A Pd atom occupying a Cu lattice site in chalcopyrite copper gallium sulfide in I-42d, #122 (substituted fraction x = 1/8) was studied in PBEsol+DMFT, where its largest screened d-shell local moment in the paramagnetic phase equals 0.025 μ_B and its maximum instantaneous local moment of a d shell equals 0.448 μ_B. The (001) facet of SrRuPb2O6 in P21/c, #14 (film 8.3 angstroms in thickness) was studied in PBEsol+DMFT, where its largest screened d-shell local moment in the paramagnetic phase equals 0.927 μ_B, its maximum instantaneous local moment of a d shell equals 1.813 μ_B and its quasiparticle mass renormalization equals 2.062. Within PBEsol+DMFT, a neutral N vacancy (site 4 of 5) in Ta2NbV2N5 in P3m1 (40-atom cell) is found to have a largest screened d-shell local moment in the paramagnetic phase of 0.415 μ_B and a maximum instantaneous local moment of a d shell of 1.779 μ_B. Within PBEsol+DMFT, the (100) facet of ScRuCoP2 in I-4m2, #119 (film 5.7 angstroms in thickness) is found to have a largest screened d-shell local moment in the paramagnetic phase of 0.188 μ_B, a maximum instantaneous local moment of a d shell of 1.453 μ_B and a quasiparticle mass renormalization of 1.230. A neutral Co monovacancy in L10 CoNi (supercell of 32 atoms) was studied in PBEsol+DMFT, where its largest screened d-shell local moment in the paramagnetic phase equals 1.205 μ_B and its maximum instantaneous local moment of a d shell equals 1.739 μ_B. Within PBEsol+DMFT, MgRuIrSn in F-43m is found to have a largest screened d-shell local moment in the paramagnetic phase of 0.044 μ_B and a maximum instantaneous local moment of a d shell of 1.362 μ_B. Within PBEsol+DMFT, a Ta atom occupying a Nb lattice site (12-fold site) in Nb2B3 in C2/c, #15 (substituted fraction x = 1/20) is found to have a largest screened d-shell local moment in the paramagnetic phase of 0.094 μ_B and a maximum instantaneous local moment of a d shell of 1.684 μ_B. The (11-20) facet of V2ZnN in R-3m, #166 (film 4.3 angstroms in thickness) was studied in PBEsol+DMFT, where its largest screened d-shell local moment in the paramagnetic phase equals 0.287 μ_B, its maximum instantaneous local moment of a d shell equals 1.870 μ_B and its quasiparticle mass renormalization equals 1.316.